Simulation summary

compound	space group	system	theory	remark	result
amorphous SiO₂ with 4.1 OH/nm²	-	reaction O-H* + MoO2Cl2 → O-MoO2Cl* + HCl at a full inhibitor layer of pyridine (bound by pyridine → pyridine*; 2.1 per nm²), at a gas pressure of 10 Pa, in a 1.45 nm² simulation cell	transition-state theory on ωB97M-V//r2SCAN+rVV10	not checked against measurements; one patch of a glass that a learned potential made; the slab has a lower form; with estimated vibrations	Arrhenius activation energy referenced to the adsorbed state at 400 °C 1.10 eV; log10 of the forward rate constant from the adsorbed state (s⁻¹) at 400 °C 5.0; log10 of the rate constant of the reverse reaction in s⁻¹ at 400 °C 12.2; log10 of the reactive sticking coefficient at 400 °C -4.8
amorphous InGaZnO4	-	In atom (bonded to 5 O; to 6 O without the defect; 3.43 Å from the defect) at interstitial H (charge -1; as H on metal; nearest metals In at 1.7 Å, Ga at 1.9 Å, Ga at 2.9 Å, In at 3.4 Å and In at 3.5 Å)	r²SCAN	such values missed their lab check, which had only other elements; a learned potential made the glass; usually not the lowest form at this charge	¹¹⁵In C_Q 235 MHz; EFG asymmetry parameter η 0.88
HfO2	P42/nmc	Sc on Hf's site	r2SCAN with HSE06 band edges	this method missed its lab check on levels	ZPL of the conduction-band-to-defect transition (initial charge state 0) 5.51 eV; Franck–Condon shift for electron capture at charge 0 1.78 eV; avg. phonon energy (e⁻ capture at q = 0) 47 meV; lower-bound Huang-Rhys factor for capture of an electron by the defect with charge 0 38.1; classical energy barrier to non-radiative electron capture by the defect in charge state 0 1.95 eV; full width at half maximum of the emission band at 300 K for electron capture at charge 0 0.80 eV